Simulation summary

## RhNiAl₂ in P4/mmm, (110) face, 8.3 Å thick
DFT (r2SCAN) results
mean nearest-neighbor separation: 2.467 angstrom
z_max − z_min of the slab's atomic positions: 6.357 angstrom
minimum atomic pair distance r_min: 2.392 angstrom

## TaSiAs in P4/nmm, (100) face, 8.7 Å thick
DFT (PBEsol) results
electron work function: 4.64 eV

## NaAuTe in P6₃/mmc, (112̄0) face, 4.7 Å thick
DFT (PBE) results
surface energy σ: 0.22 J m⁻²

## MgCdZn₂S₄ in Cm, (010) face, 5.9 Å thick
hybrid DFT (HSE06) results
E_vac − E_CBM: 3.16 eV

## WMoC in P3m1, (112̄0) face, 6.1 Å thick
DFT (PBEsol) results
mean nearest-neighbor separation: 2.062 angstrom
z_max − z_min of the slab's atomic positions: 4.755 angstrom
minimum atomic pair distance r_min: 2.019 angstrom

## 1T-HfS₂, isolated sheet, 1L nanosheet
DFT-LDA results
ionization potential: 6.40 eV

## Ba₄FeNiO₈ in Pc, neutral oxygen monovacancy (V_O) (site 4 of 8), 28-atom supercell, referenced to the pure elements
DFT (PBE) results
formation energy E_f: 1.25 eV

## AuBr in P4₂/ncm, isolated sheet, 3-layer-thick film
PBE+D3(BJ) results
E_vac − E_CBM: 3.75 eV

## La2YLuO6 in P3m1, (11-20) surface, 7.6 Å film
DFT (PBEsol) results
E_vac − E_CBM: 1.31 eV

## CoNi₂Si₆ in Immm
DFT (PBE) results
ΔEf: -0.37 eV atom⁻¹

## IrSi₂ in Fm3̄m, (111) face, 9.8 Å thick
PET-OMat-S (machine-learned potential) results
surface energy σ: 0.96 J m⁻²

## BiPd in P6₃/mmc, (101̄0) face, 11.1 Å thick
DFT (PBE) results
electron work function: 4.09 eV

## In₃GaTe₂Se₂ in Cm
DFT-LDA results
min. optical phonon freq. at Γ (imag. as negative): 37.32 cm-1

## ZrHfGeSiO₈ in Pmmm
AM05 results
ΔEf: -2.62 eV atom⁻¹

## Ba₆Sr₆Pb₄SO₃ in Fmm2
DFT (PBE) results
remark: doubtful: the cell and its end members may not have kept one structure
excess enthalpy over a mechanical mixture of P4̄m2 Ba₃Sr₃Pb₂O₂ and P4̄m2 Ba₃Sr₃Pb₂S₂: 3.504 meV/atom

## Sb2Te3 in R-3m, neutral Te vacancy (6-fold site), 35-atom cell, Te-rich
rev-vdW-DF2 results
remark: doubtful: it includes the strain energy of another functional's geometry
formation energy E_f: 1.67 eV

## Ga₂SeS in P6̄m2, germanium at the gallium position (Ge_Ga) (next to 1 Ga and 3 Se), sublattice concentration 1/16
PET-OMat-S+D3(BJ) (machine-learned potential) results
substitutional energy: 1.01 eV

## BP, isolated sheet
DFT (r2SCAN) results
ionization potential: 5.29 eV

## HfMoN₂ in P6̄m2, (112̄0) face, 7.4 Å thick
DFT (PBEsol) results
electron work function: 3.98 eV

## PbTiO₃ in P1̄, antimony at the lead position (Sb_Pb), sublattice concentration 1/8
DFT (PBE) results
lattice parameter a: 3.818 angstrom
lattice constant b: 9.157 angstrom
c-axis length: 9.090 angstrom
average of the 5 shortest interatomic distances from the doping site: 2.315 angstrom
ΔV_atom/V_atom: -0.519 %

## BaSrPI in R3m, (112̄0) face, 4.6 Å thick
HSE06@PBE results
ionization potential: 3.67 eV

## Si₃GeO₈ in C2
rigid-ion Morse (force field) results
cell volume per atom: 14.5 Å^3/atom

## PAsO₄ in Pnma, silicon at the phosphorus position (Si_P), sublattice concentration 1/8
r2SCAN+D3(BJ) results
lattice parameter a: 8.374 angstrom
lattice constant b: 5.072 angstrom
c-axis length: 7.153 angstrom
average of the 4 shortest interatomic distances from the doping site: 1.625 angstrom
ΔV_atom/V_atom: 1.223 %

## MgZnO₂, slab cut parallel to the (112̄0) plane, approx. thickness: 8 Å, orientation: {110} (parent cubic basis), substitution: Ni for outermost Mg
DFT (PBE) results
largest on-site spin moment: 1.556 μB